First-principles data

With LDA, we obtain for Nb3Sr4SbO14 (Cm) a calculated band gap of 2.3 eV.